Nb6RuAu (Pm-3) | BLYP | electronic density of states near the Fermi level (within about 0.2 eV): 0.845 states/eV per atom
AlCa2Sr (#123) | HSE06 hybrid DFT (remark: without LO-TO splitting) | highest optical phonon frequency at Γ: 202 cm^-1
RbSbZn (#187) | PET-MAD-S 1.6 (machine-learned potential) | stiffness matrix element C44: 11.93 GPa | Poisson's ratio (Hill): 0.211 | aggregate compressional wave velocity V_P: 3.417 km s⁻¹ | shear sound speed (polycrystalline): 2.067 km s⁻¹ | Debye temperature (elastic): 211.2 K
BiHgSbSn (#160) | GGA-PBEsol | bulk modulus B: 40 GPa
C4Ti3W (#25) | GGA-PBEsol | volume per atom: 10.5 Å³/atom
InScSe2 (#194), +1% equibiaxial strain in (0001) | r2SCAN meta-GGA | volume per atom: 25.8 Å³/atom
Al3AuCu2Zr3 (#189) | vdW-DF-cx | volume per atom: 17.1 Å³/atom
CdI2-type VI2 (P-3m1), +1.5% uniaxial strain along [1-100] | r2SCAN+D3(BJ) | net magnetization: 1.00 Bohr magnetons per atom
magnesium hexafluorostannate (#225), 16 GPa | optB88-vdW | volume per atom: 13.7 Å³/atom
Al5CuRh4 (#187), in the Ag4CuAl5 lattice | MS-PBEl | electronic density of states near the Fermi level (within about 0.2 eV): 0.649 states/eV per atom
CdScZnZr (#99) | GGA-PBEsol | resistivity–mean free path product in the basal plane: 20.41 10⁻¹⁶ Ω m² | c-axis resistivity–mean free path product: 17.24 10⁻¹⁶ Ω m²
iron tetrachloride (#65) | rVV10 | volume per atom: 21.7 Å³/atom